* diamond cubic silicon in #227, chromium substitutional (CrSi), charge -1, spin 3/2, about C3v symmetry, nucleus: Cr with 4 Si at 2.43 Å, part of the defect and with the most spin: DFT-HSE06 Voronoi spin population of the atom 3.576 electrons, PAW-sphere s spin population of the atom 0.043 electrons, N_p↑ − N_p↓ in the atom's PAW sphere 0.008 electrons, atomic d spin population ρ_d (PAW sphere) 3.293 electrons
* 4H-silicon carbide, vacancy–vacancy complex (VC–VSi), 4H polytype, charge +1, spin 3/2, on the hexagonal site of C and the hexagonal site of Si, about C3v symmetry, nucleus: Si with 4 C at 1.84 to 1.90 Å, 1.84 Å from the atom with the most spin, mean of 6 alike: PBEsol on HSE06 geometries (remark: a state with opposed spins is lower; not HSE06's ground state; not a gapped ground state in this method) Voronoi spin population of the atom 0.017 electrons
* alpha-quartz silica in #154, aluminum–aluminum complex (AlSi–AlSi), charge -1, spin 1/2, about C1 symmetry, nucleus: Si with 4 O at 1.58 to 1.63 Å, 3.59 Å from the atom with the most spin: PBEsol on HSE06 geometries Voronoi spin population of the atom 0.001 electrons
* monoclinic hafnium oxide, substitutional yttrium on the hafnium site (YHf), charge +1, spin 1, about C1 symmetry, nucleus: Y with 7 O at 2.17 to 2.36 Å, part of the defect, 2.36 Å from the atom with the most spin: DFT-HSE06 (remark: a lower, rearranged state exists) Voronoi spin population of the atom -0.002 electrons, N_p↑ − N_p↓ in the atom's PAW sphere 0.001 electrons, atomic d spin population ρ_d (PAW sphere) -0.005 electrons, atomic f spin population ρ_f (PAW sphere) 0.002 electrons
* beta-silicon nitride, gold interstitial (Auᵢ), charge -2, spin 1/2, about Cs symmetry, nucleus: Si with 4 N at 1.78 to 1.89 Å and 1 Si at 2.47 Å, with the most spin, mean of 2 alike: r2SCAN on HSE06 geometries (remark: this charge is never the stable one) Voronoi spin population of the atom 0.227 electrons